We ran r²SCAN+rVV10 shifted to the HSE06 gap on monoclinic C14H14N8S4 (#14) and found that its direct absorption edge (α = 1 μm⁻¹) is 2.96 eV, its computed absorption onset energy minus bandgap is 0.01 eV, its direct absorption edge (α = 10 μm⁻¹) is 4.05 eV, its 589 nm absorption coefficient due to k-conserving transitions is 0.00 per μm and its theoretical maximum power conversion efficiency of a 0.5 μm thick solar cell from direct absorption is 2.5 %.
When tetragonal Ba3Fe2O5Te (#123) is calculated with r²SCAN shifted to the HSE06 gap, the computed absorption onset energy minus bandgap is 0.07 eV, the direct absorption edge (α = 10 μm⁻¹) is 2.87 eV, the 589 nm absorption coefficient due to k-conserving transitions is 2.4 per μm and the theoretical maximum power conversion efficiency of a 0.5 μm thick solar cell from direct absorption is 23.1 %.
When orthorhombic Ti4MnGa3 (#25) is calculated with DFT-r2SCAN, the magnetic moment on the manganese atom is 3.14 Bohr magnetons.
When trigonal SrTiV2O8 (#164) is calculated with DFT-HSE06, the computed energy gap is 3.76 eV.
We ran DFT-r2SCAN on Hf2NbB2 (P4/mbm) and found that its L* is 74, its a* is 3, its b* value is 5 and its CIELAB chroma C* is 6.
We ran DFT-r2SCAN on orthorhombic CuAuGa2 (#44) and found that its formation energy per atom is -0.07 eV/atom.
When CsYbCl3 (Pm-3m) is calculated with r²SCAN shifted to the HSE06 gap + spin-orbit coupling, the n_∞ is 1.74, the ε_∞ is 3.04, the refractive index at 589 nm is 1.82, the direct absorption edge (α = 1 μm⁻¹) is 2.65 eV, the computed absorption onset energy minus bandgap is 0.09 eV and the direct absorption edge (α = 10 μm⁻¹) is 3.04 eV.
When monoclinic V3TeI4Cl3 (#8) is calculated with DFT-HSE06, the largest sphere-integrated V moment magnitude is 1.93 Bohr magnetons and the largest sphere-integrated Te moment magnitude is 0.19 Bohr magnetons.
When YMgBi2 (P4/nmm) is calculated with r²SCAN+rVV10, the stiffness coefficient c11 is 89.9 GPa, the stiffness coefficient c12 is 43.1 GPa, the stiffness coefficient c13 is 31.5 GPa, the stiffness coefficient c33 is 87.5 GPa, the stiffness coefficient c44 is 22.4 GPa and the stiffness coefficient c66 is 39.9 GPa.
When tetragonal Hf4Co4Ge7 (#139) is calculated with DFT-r2SCAN, the Drude plasma frequency is 2.08 eV, the root-mean-square Fermi velocity is 2.22 ×10⁵ m/s, the ρ·λ is 28.5 ×10⁻¹⁶ Ω m², the min. plasma freq. is 1.61 eV, the largest principal value of ω_p is 2.80 eV and the ρλ product along the best axis is 17.3 ×10⁻¹⁶ Ω m².
We ran DFT-HSE06 on monoclinic LaAtBr2 (#11) and found that its computed smallest direct gap is 3.45 eV, its computed E_g (with SOC) is 2.73 eV and its computed smallest direct gap including spin–orbit coupling (SOC) is 2.73 eV.
When monoclinic Cs3PrAc2Te6 (#12) is calculated with r²SCAN+rVV10 shifted to the HSE06 gap (remark: 4f levels left out), the computed absorption onset energy minus bandgap is 0.43 eV, the direct absorption edge (α = 10 μm⁻¹) is 2.87 eV, the 589 nm absorption coefficient due to k-conserving transitions is 0.00 per μm and the theoretical maximum power conversion efficiency of a 0.5 μm thick solar cell from direct absorption is 6.7 %.
We ran DFT-r2SCAN on cubic HfMnFe4 (#216) and found that its average net Bader charge per Hf atom is 1.47 e, its average net Bader charge per Mn atom is 0.32 e and its average net Bader charge per Fe atom is -0.45 e.
We ran r²SCAN+rVV10 on monoclinic Na3YbBr6 (#5) and found that its E(VB) − E(VB−1) in the spin channel of the valence-band maximum is 0.00 eV.
When monoclinic LaMg3Ni2 (#12) is calculated with DFT-r2SCAN, the EFG tensor eigenvalue V_zz for La is -3.46 ×10²¹ V/m², the EFG asymmetry (La) is 0.56, the magnitude of e²qQ/h at the La site is 17.2 MHz and the frequency of the uppermost La NQR line is 3.57 MHz.
We ran DFT-r2SCAN on Ca2Ag4InGa3 (P-4m2) and found that its absorptive part of the interband relative permittivity at 0.5 eV is 69, its absorptive part of the interband relative permittivity at 0.75 eV is 41, its absorptive part of the interband relative permittivity at 1 eV is 23, its absorptive part of the interband relative permittivity at 1.25 eV is 17, its absorptive part of the interband relative permittivity at 1.5 eV is 17 and its absorptive part of the interband relative permittivity at 2 eV is 11.